compound  space group  case  method  result
Fe4Pt2Ni  No. 107  -  r²SCAN  density of electronic states g(E) within roughly 0.4 eV on either side of the Fermi level 0.705 states/eV per atom; spin polarization near EF -44.13 %; max. atomic spin moment ms 3.024 Bohr magnetons
MnPt4Fe5  No. 83  -  rev-vdW-DF2  density of electronic states g(E) within roughly 0.4 eV on either side of the Fermi level 0.986 states/eV per atom; spin polarization near EF -27.58 %; max. atomic spin moment ms 3.261 Bohr magnetons
L1₂-ordered Pt3Ag  -  As replacing Ag, substituted fraction x = 1/8  r²SCAN  density of electronic states g(E) within roughly 0.4 eV on either side of the Fermi level 0.784 states/eV per atom
ordered Zr1.5Ti1.5Au  No. 25  neutral Au monovacancy (site 2 of 2), 32-site supercell  vdW-DF3-opt2  density of electronic states g(E) within roughly 0.4 eV on either side of the Fermi level 1.210 states/eV per atom
K2HfTaO6  No. 225  Sr replacing K, substituted fraction x = 1/8  SG4  density of electronic states g(E) within roughly 0.4 eV on either side of the Fermi level 0.411 states/eV per atom
RhAgTe4  P2/m  -  PBEsol  density of electronic states g(E) within roughly 0.4 eV on either side of the Fermi level 0.413 states/eV per atom
TaNb2MoCo8  P3m1  Ir substituting for Co (site 2 of 4), 1 in 24  r²SCAN  density of electronic states g(E) within roughly 0.4 eV on either side of the Fermi level 1.193 states/eV per atom; spin polarization near EF -19.30 %; net μ_spin per cell 35.48 Bohr magnetons; max. atomic spin moment ms 1.652 Bohr magnetons
Rh5PtAl6  C2/m  Pb substituting for Al (next to 6 Al, 2 Pt and 6 Rh), 1 in 18  optB88-vdW  density of electronic states g(E) within roughly 0.4 eV on either side of the Fermi level 0.302 states/eV per atom